Computed values

Calculations on Ir₂PtNi (I4̄m2) (ε_biax = +0.75% in the (001) plane) with r2SCAN yield a volume of 13.7 Å³ per atom.
With mBEEF, we obtain for GeH₃Cl (Cmc2₁) (external pressure of 1.5 GPa) a calculated smallest direct gap of 5.574 eV.